{"compound": "α-triniobium octabromide", "method": "r²SCAN+rVV10", "n(Nb 4d) per atom summed over filled states": 4.0, "normalized first moment of the occupied Nb 4d projected density of states about the VBM [eV]": -3.01, "n(Br 4p) per atom summed over filled states": 5.2, "normalized first moment of the occupied Br 4p projected density of states about the VBM [eV]": -4.23}
{"compound": "Mn2CoSn3", "space_group": "Cmmm", "method": "r2SCAN", "Mn magnetic moment [Bohr magnetons]": 3.46, "Co magnetic moment [Bohr magnetons]": 1.65}
{"compound": "NaPuBr6", "space_group": "R-3", "method": "r²SCAN+U", "cell volume per atom [A^3/atom]": 33.9}
{"compound": "BaAl2Se4", "space_group": "Cccm", "method": "HSE06", "computed direct band gap [eV]": 4.13, "computed band-gap energy (incl. SOC) [eV]": 3.88, "computed lowest direct energy gap with spin–orbit effects [eV]": 4.09}
{"compound": "Na4Ni3Sb2O10", "space_group": "C2/m", "method": "r²SCAN+U", "electron band mass [m₀]": 0.42}
{"compound": "PbIr4S8", "space_group": "C2", "method": "r²SCAN shifted to the HSE06 gap", "computed absorption onset energy minus bandgap [eV]": 0.73, "lowest photon energy with direct absorption coefficient α_dir ≥ 10 μm⁻¹ [eV]": 1.82, "absorption coefficient at 589 nm from direct transitions [per μm]": 11, "ideal solar cell efficiency for a 0.5 μm thick absorber with direct absorption only [%]": 8.7}
{"compound": "La2MnN4", "space_group": "Pnma", "method": "r2SCAN", "cell volume per atom [A^3/atom]": 14.3}
{"compound": "ScHfPd3", "space_group": "C2/m", "method": "r2SCAN", "dip position in the reflection spectrum [nm]": 510, "R_min at the reflectivity dip [%]": 37}
{"compound": "Sr2Gd2Ge2O", "space_group": "I4/mmm", "method": "r2SCAN", "real permittivity ε′ at 633 nm": 5.4, "ε″(633 nm)": 12}
{"compound": "Ba2DyOsO6", "space_group": "Fm-3m", "method": "r2SCAN", "remark": "4f levels left out", "E above hull [meV per atom]": 0.0, "theoretical density [g/cc]": 8.19, "total magnetic moment μ_tot excluding 4f electrons [μB per formula unit]": 0.00, "formation energy per atom including spin-orbit coupling [eV/atom]": -2.779}
{"compound": "C26H34Br2N2", "space_group": "P-1", "method": "r²SCAN+rVV10", "H–N nearest-neighbor distance [Å]": 1.02, "C–H nearest-neighbor distance [Å]": 1.08, "minimum C–C interatomic distance [Å]": 1.38, "C–Br nearest-neighbor distance [Å]": 1.90}
{"compound": "YRhGa", "space_group": "Pnma", "method": "r2SCAN", "C11 [GPa]": 158, "C12 [GPa]": 89.0, "C13 [GPa]": 80.4, "C22 [GPa]": 157, "C23 [GPa]": 118, "C33 [GPa]": 178}
{"compound": "Zr3NiPt2Zn3", "space_group": "P-62m", "method": "r2SCAN", "elastic shear modulus [GPa]": 45.2, "Young's modulus [GPa]": 123, "Poisson coefficient": 0.37, "theoretical density [g/cc]": 10.1, "modulus of hydrostatic compression [GPa]": 154, "Ranganathan–Ostoja-Starzewski anisotropy index": 1.5}
{"compound": "FeNiIr6", "space_group": "P4/mmm", "method": "r2SCAN", "magnitude of the spin contribution to the iron magnetic moment in the presence of SOC [Bohr magnetons]": 3.16, "magnitude of the spin contribution to the nickel magnetic moment in the presence of SOC [Bohr magnetons]": 0.78, "total spin moment M_spin with spin–orbit coupling (SOC) [μB per formula unit]": 1.94}
{"compound": "ZrTi2Pd4Sb4", "space_group": "I-42m", "method": "r2SCAN", "m*_DOS (electrons) [m₀]": 4.2, "effective DOS Nc (T = 300 K) [cm⁻³]": 2.2e+20, "energy separation to the next conduction band [eV]": 0.00, "mh* [m₀]": 0.98, "mh* (DOS) [m₀]": 2.6, "effective density of states in the valence band at 300 K [cm⁻³]": 1e+20}
{"compound": "Pd14CuGa", "space_group": "Amm2", "method": "r2SCAN", "magnitude of CQ(Ga) [MHz]": 10.8, "highest nuclear quadrupole resonance frequency of gallium [MHz]": 5.56}
{"compound": "ErBiO4", "space_group": "C2/c", "method": "r2SCAN", "VB1–VB2 splitting [eV]": 0.17}
{"compound": "Co3B7O13I", "space_group": "R3c", "method": "HSE06", "computed E_gap [eV]": 4.48}
{"compound": "Fe2CoAl", "space_group": "Immm", "method": "r2SCAN", "real permittivity ε′ at 633 nm": -0.47, "ε″(633 nm)": 16}
{"compound": "Y3Cu2Sn4", "space_group": "C2/m", "method": "r2SCAN", "L*": 76, "CIE a*": 2, "b* value": 0.00, "colour coordinate C* (CIELAB)": 2}
{"compound": "yavapaiite-type BaMo(PO4)2", "method": "r²SCAN+U", "b-axis hole effective mass [m₀]": 6.6, "hole mass 10° off the bc-plane normal [m₀]": 6.6, "effective hole mass along a direction tilted 10° from the c axis [m₀]": 23}
{"compound": "CoRuP", "space_group": "F-43m", "method": "r2SCAN", "computed E_gap [eV]": 0.00}
{"compound": "Ca2MnIr3", "space_group": "R-3m", "method": "r2SCAN", "avg. Bader vol. (Ca) [Å^3]": 12.3, "avg. Bader vol. (Mn) [Å^3]": 12.8, "avg. Bader vol. (Ir) [Å^3]": 23.2}
{"compound": "Ac2Ni2Se", "space_group": "R-3m", "method": "r²SCAN+rVV10", "E_form [eV/atom]": -1.00}